Calculated properties

crystal, system, method, remark, result
non-crystalline Ga-Zn oxide of metal composition Ga:Zn = 1:1, "36 Zn atoms, defect-free quenched configuration #4", LAK on r2SCAN geometries, such values missed their lab check; a learned potential made the glass, mean size of the quadrupole coupling C_Q of ⁶⁷Zn (over all) 21.7 MHz; mean size of the quadrupole coupling C_Q of ⁶⁷Zn (over the 27 bonded to 4 O) 22.2 MHz; mean size of the quadrupole coupling C_Q of ⁶⁷Zn (over the 8 bonded to 5 O) 20.7 MHz
non-crystalline Ga-Zn oxide of metal composition Ga:Zn = 1:5, "60 Zn atoms, defect-free quenched configuration #7", LAK on r2SCAN geometries, such values missed their lab check; a learned potential made the glass, mean size of the quadrupole coupling C_Q of ⁶⁷Zn (over all) 22.4 MHz; mean size of the quadrupole coupling C_Q of ⁶⁷Zn (over the 53 bonded to 4 O) 21.4 MHz; mean size of the quadrupole coupling C_Q of ⁶⁷Zn (over the 5 bonded to 5 O) 21.5 MHz
amorphous In-Ga-Zn-O (In:Ga:Zn = 5:1:6), in the absence of defects, HSE06 on r2SCAN geometries, such values missed their lab check; a learned potential made the glass, mean size of the quadrupole coupling C_Q of ⁶⁷Zn (highest of 7 quenched samples) 22.3 MHz; scatter (1σ) of the mean size of the quadrupole coupling C_Q of ⁶⁷Zn (over 7 quenched samples) 0.5 MHz; mean size of the quadrupole coupling C_Q of ⁷¹Ga (mean over 7 quenched samples) 17.1 MHz; mean size of the quadrupole coupling C_Q of ⁷¹Ga (lowest of 7 quenched samples) 13.2 MHz; mean size of the quadrupole coupling C_Q of ⁷¹Ga (highest of 7 quenched samples) 19.4 MHz; scatter (1σ) of the mean size of the quadrupole coupling C_Q of ⁷¹Ga (over 7 quenched samples) 2.2 MHz